r2SCAN run on A15 niobium-germanium in #223, neutral missing Ge atom, 32-atom host supercell, Nb-rich regime finished: formation energy = 3.23 eV
EAM (force field) run on CoCu2 in C2/m, (110) surface, 4.7 Å film finished: surface energy = 1.98 J/m2